{"formula": "SiOCH, modeled as methylated amorphous SiO2 with 2.8 Si-CH3 and 1.4 OH per nm²", "case": "reaction O-[C3H9Si]* + NiCp2 → O-Ni(C5H5)* + [C3H9Si]C5H5 (NiCp2 = bis(cyclopentadienyl)nickel) at a full inhibitor layer of (dimethylamino)trimethylsilane (bound by SiMe3(NMe2) + H* → SiC3H9* + C2H7N; 0.7 per nm²), 1.45 nm² surface unit cell", "xc": "HSE06-D3(BJ)//r²SCAN+rVV10", "remark": "not checked against measurements; an unconfirmed saddle; its electronic state is in doubt; one patch of a glass that a learned potential made; the slab may have a lower form", "transition-state energy referenced to the reactants at infinite separation [eV]": 2.34, "activation barrier from the adsorbed state [eV]": 3.01}
{"formula": "clean (0001) surface of ruthenium", "case": "reaction Ru(EtCp)2 → C14H17Ru* + H* (by C-H scission; Ru(EtCp)2 = bis(ethylcyclopentadienyl)ruthenium) at a full inhibitor layer of benzenethiol (bound by PhSH → C6H5S* + ½ H2; 1.9 per nm²), less one molecule per cell,, 1.57 nm² surface unit cell", "xc": "r²SCAN+rVV10", "remark": "not checked against measurements; the inhibitors move aside, over an unknown barrier", "energy of the adsorbed products relative to the separated reactants [eV]": -2.29}
{"formula": "bare TiN(100)", "case": "MoO2Cl2 adsorbed on a full inhibitor layer of benzaldehyde (bound by benzaldehyde → benzaldehyde*; 2.2 per nm²), less one molecule per cell,, 1.78 nm² cell", "xc": "optB88-vdW//r²SCAN+rVV10", "remark": "not checked against measurements", "molecular E_ads, negative for exothermic adsorption [eV]": -4.30}
{"formula": "amorphous MoO3 with 4.1 OH per nm² (a model of molybdenum's native oxide)", "case": "reaction O-H* + Hf(NMe2)4 → O-Hf(NMe2)3* + HNMe2 (Hf(NMe2)4 = tetrakis(dimethylamido)hafnium) at a full inhibitor layer of bis(dimethylamino)dimethylsilane (bound by SiMe2(NMe2)2 + H* → SiC4H12N* + C2H7N; 2.0 per nm²), less one molecule per cell,, 1.46 nm² cell", "xc": "HSE06-D3(BJ)//r²SCAN+rVV10", "remark": "not checked against measurements; from a constrained structure, not a true saddle; its electronic state is in doubt; one patch of a glass that a learned potential made", "transition-state energy referenced to the reactants at infinite separation [eV]": -1.53, "activation barrier from the adsorbed state [eV]": 0.43}
{"formula": "clean (0001) surface of cobalt", "case": "reaction Hf(MeCp)2Me2 → Hf(MeCp)Me2* + MeCp* (Hf(MeCp)2Me2 = dimethylbis(methylcyclopentadienyl)hafnium), in-plane cell area 1.47 nm², pressure of the gas 10 Pa", "xc": "transition-state theory on rev-vdW-DF2//r²SCAN+rVV10", "remark": "this method missed its lab check on sticking probabilities; crowded by its periodic images; from a constrained structure, not a true saddle; with estimated vibrations", "lg(r_net / s⁻¹) per site, competing pathways excluded, T = 150 °C": -0.9, "lg(r_net / s⁻¹) per site, competing pathways excluded, T = 250 °C": -1.3, "lg(r_net / s⁻¹) per site, competing pathways excluded, T = 350 °C": -1.5, "lg(r_net / s⁻¹) per site, competing pathways excluded, T = 450 °C": -1.6}
{"formula": "bare Co(0001) versus amorphous SiO2 with 4.1 OH per nm²", "case": "initial uptake of tetraisopropoxohafnium with no inhibitor, precursor at 10 Pa", "xc": "transition-state theory on rev-vdW-DF2//r²SCAN+rVV10 (no better than guessing on published processes)", "remark": "this method missed its lab check on sticking probabilities; first steps on ideal surfaces, not a film's selectivity; one patch of a glass that a learned potential made; the slab has a lower form; this approach missed its lab check on selectivity; uptake on Co(0001) may be too high", "log10 of the Co(0001)/SiO2 uptake rate ratio at 150 °C": 0.0, "log10 of the Co(0001)/SiO2 uptake rate ratio at 250 °C": 0.0, "log10 of the Co(0001)/SiO2 uptake rate ratio at 350 °C": 0.1}
{"formula": "amorphous HfO2 with 6.7 OH per nm²", "case": "tris(methylcyclopentadienyl)yttrium adsorbed on a full inhibitor layer of aniline (bound by aniline + OH* → C6H6N* + H2O; 4.2 per nm²), less one molecule per cell,, 1.19 nm² cell", "xc": "transition-state theory on optB88-vdW//r²SCAN+rVV10", "remark": "not checked against measurements; one patch of a glass that a learned potential made; with estimated vibrations", "Ea(molecular desorption, 250 °C) in the Arrhenius rate law [eV]": 1.12, "150 °C rate constant for desorption as the intact molecule, as log10(k/s⁻¹)": 4.9, "250 °C rate constant for desorption as the intact molecule, as log10(k/s⁻¹)": 7.5, "350 °C rate constant for desorption as the intact molecule, as log10(k/s⁻¹)": 9.2}
{"formula": "clean (111) surface of copper", "case": "reaction Ru(EtCp)2 → C14H17Ru* + H* (by C-H scission; Ru(EtCp)2 = bis(ethylcyclopentadienyl)ruthenium) at a full inhibitor layer of thiophene (bound by thiophene → C4H3S* + ½ H2; 4.7 per nm²), 1.48 nm² surface unit cell", "xc": "optB88-vdW//r²SCAN+rVV10", "remark": "not checked against measurements; the inhibitors move aside, over an unknown barrier", "energy of the adsorbed products relative to the separated reactants [eV]": 1.25}
{"formula": "AlN(0001), with NH2 on three in four of the top Al atoms and NH3 on the rest, carrying the product of N-H* + Ru(cymene)(chd) → N-Ru(cymene)(chd·H)*", "case": "reaction Ru(cymene)(chd·H)* + H2 → Ru(chd·H)(H2)* + cymene (with the co-reactant's H-H bond parted), 1.00 nm² cell, gas at 10 Pa", "xc": "transition-state theory on r²SCAN+rVV10", "remark": "not checked against measurements; a lower path may exist; crowded by its periodic images; the ligand could probably leave far faster unaided; the polar slab has an unscreened field; the precursor's own reaction is doubtful; the reference surface relaxed to a lower form", "lg(r_net / s⁻¹) per site, competing pathways excluded, T = 150 °C": 3.4, "lg(r_net / s⁻¹) per site, competing pathways excluded, T = 250 °C": 3.7, "lg(r_net / s⁻¹) per site, competing pathways excluded, T = 350 °C": 3.9, "lg(r_net / s⁻¹) per site, competing pathways excluded, T = 450 °C": 4.1}
{"formula": "tungsten (110) surface with an ordered (2×1) oxygen adlayer in three-fold hollows at half-monolayer coverage", "case": "reaction HfCl4 → HfCl3* + Cl* at a full inhibitor layer of aniline (bound by aniline → C6H6N* + ½ H2; 3.5 per nm²), 1.70 nm² surface unit cell", "xc": "optB88-vdW//r²SCAN+rVV10", "remark": "not checked against measurements", "energy of the adsorbed products relative to the separated reactants [eV]": 0.68}
{"formula": "bare c-TaN(100) (distorted)", "case": "reaction Mo(cht)(CO)3 → C10H7MoO3* + H* (by C-H scission, on the surface's metal atoms; Mo(cht)(CO)3 = tricarbonyl(cycloheptatriene)molybdenum), in-plane cell area 1.54 nm², pressure of the gas 10 Pa", "xc": "transition-state theory on rev-vdW-DF2//r²SCAN+rVV10", "remark": "this method missed its lab check on sticking probabilities; a structure isn't fully relaxed; assumes that the H is carried off; its electronic state is in doubt; the adsorbed molecule has a nearly broken bond; the ideal slab's distortion is peculiar to this cell", "lg(r_net / s⁻¹) per site, competing pathways excluded, T = 150 °C": 3.1, "lg(r_net / s⁻¹) per site, competing pathways excluded, T = 250 °C": 4.1, "lg(r_net / s⁻¹) per site, competing pathways excluded, T = 350 °C": 4.1, "lg(r_net / s⁻¹) per site, competing pathways excluded, T = 450 °C": 4.1}
{"formula": "amorphous Al2O3 with 7.2 OH per 100 Å² of surface", "case": "WCl5 adsorbed on a full inhibitor layer of bis(dimethylamino)dimethylsilane (bound by SiMe2(NMe2)2 + H* → SiC4H12N* + C2H7N; 1.8 per nm²), in-plane cell area 1.11 nm², pressure of the gas 10 Pa", "xc": "transition-state theory on HSE06-D3(BJ)//r²SCAN+rVV10", "remark": "not checked against measurements; it binds more strongly between the inhibitors; one patch of a glass that a learned potential made; rates may be too high at low temperature; the slab has a lower form; with estimated vibrations", "log10 of the equilibrium fractional coverage by the intact molecule at 400 °C, ignoring reactions": -6.8}